{"formula": "Mg3NbIr4", "sg": "P4/mmm", "case": "Pb substituting for Mg (site 3 of 3), 1 in 12", "xc": "SevenNet-0 (machine-learned potential)", "substitutional energy [eV]": 1.71}
{"formula": "Ru2SrBaTe2O12", "sg": "C2", "xc": "r²SCAN+rVV10", "remark": "doubtful", "electron effective mass [m₀]": 3.39}
{"formula": "AlMg6O8", "sg": "Fm-3m", "case": "V(O)^{0} center (6-fold site), supercell size: 60 atoms, reference: pure elements", "xc": "PBEsol", "E_form [eV]": 1.97}
{"formula": "Mg12PtIn3", "sg": "P4/mmm", "case": "Sn substituting for In (site 2 of 2), 1 in 6", "xc": "revTPSS", "remark": "doubtful: it includes the strain energy of another functional's geometry", "substitutional energy [eV]": -0.33}